DFT results

gas-phase protolysis TiCpCl3 + CH3OH → Ti(CH3O)CpCl2 + HCl by ωB97M-V//ωB97X-D3(BJ) (remark: this method missed its lab check on transition metals' reaction enthalpies) → Gibbs energy of reaction at 100 °C and 1 bar 10.7 kJ/mol, Gibbs energy of reaction at 200 °C and 1 bar 14.3 kJ/mol, Gibbs energy of reaction at 300 °C and 1 bar 17.8 kJ/mol, Gibbs energy of reaction at 400 °C and 1 bar 21.4 kJ/mol